DFT results

Within B2GP-PLYP-D3(BJ)//ωB97X-D3(BJ), gaseous RhOCl2⁻ (triplet, anion of: dichlorooxorhodium) (remark: the singlet is spin-contaminated, so the true gap is probably about twice this) is found to have a S–T gap E_singlet − E_triplet (without ZPVE) of 0.25 eV. Within PBE0-D3(BJ)//ωB97X-D3(BJ), gaseous MoCl4(NEtMe)⁻ (triplet, anion of: tetrachloro(ethylmethylamido)molybdenum) (remark: the singlet is spin-contaminated, so the true gap is probably about twice this) is found to have a S–T gap E_singlet − E_triplet (without ZPVE) of 0.36 eV. Within r²SCAN-D4//ωB97X-D3(BJ), gaseous TiCl(OH) (name: chloro(hydroxo)titanium) (remark: the singlet is spin-contaminated, so the true gap is probably about twice this) is found to have a S–T gap E_singlet − E_triplet (without ZPVE) of 0.45 eV. gaseous TiCp(NH2) (name: amido(cyclopentadienyl)titanium) was studied in ωB97M-V//ωB97X-D3(BJ) (remark: the singlet is spin-contaminated, so the true gap is probably about twice this), where its S–T gap E_singlet − E_triplet (without ZPVE) equals 0.30 eV. Within r²SCAN-D4//ωB97X-D3(BJ), gaseous V(SH)3 (name: tris(sulfanyl)vanadium) (remark: the singlet is spin-contaminated, so the true gap is probably about twice this) is found to have a S–T gap E_singlet − E_triplet (without ZPVE) of 0.42 eV. gaseous Ta(OMe)2⁻ (triplet, anion of: dimethoxotantalum) was studied in r²SCAN-D4//ωB97X-D3(BJ) (remark: the singlet is spin-contaminated, so the true gap is probably about twice this; a ground state's spin is unsure), where its S–T gap E_singlet − E_triplet (without ZPVE) equals -0.06 eV. Within r²SCAN-D4//ωB97X-D3(BJ), gaseous WSCl3⁻ (triplet, anion of: trichlorosulfidotungsten) (remark: the singlet is spin-contaminated, so the true gap is probably about twice this) is found to have a S–T gap E_singlet − E_triplet (without ZPVE) of 0.24 eV. gaseous WBr5⁻ (triplet, anion of: tungsten pentabromide) was studied in B2GP-PLYP-D3(BJ)//ωB97X-D3(BJ) (remark: the singlet is spin-contaminated, so the true gap is probably about twice this), where its S–T gap E_singlet − E_triplet (without ZPVE) equals 0.33 eV. gaseous Fe(dmbd)(CO)2 (name: dicarbonyl(2,3-dimethylbutadiene)iron) was studied in r²SCAN-D4//ωB97X-D3(BJ) (remark: a ground state's spin is unsure), where its S–T gap E_singlet − E_triplet (without ZPVE) equals -0.12 eV. Within PBE0-D3(BJ)//ωB97X-D3(BJ), gaseous NiCl(NH2) (name: amidochloronickel) (remark: the singlet is spin-contaminated, so the true gap is probably about twice this) is found to have a S–T gap E_singlet − E_triplet (without ZPVE) of 0.48 eV. gaseous NHBr⁻ (triplet, in loosely held pieces, anion of: bromohydridonitrogen) was studied in r²SCAN-D4//ωB97X-D3(BJ), where its S–T gap E_singlet − E_triplet (without ZPVE) equals 0.24 eV. gaseous MnH(CO)3 (name: tricarbonylhydridomanganese) was studied in B2GP-PLYP-D3(BJ)//ωB97X-D3(BJ) (remark: a ground state's spin is unsure; spin-contaminated), where its S–T gap E_singlet − E_triplet (without ZPVE) equals -0.39 eV and its electronic energy of the quintet relative to the triplet equals 0.92 eV.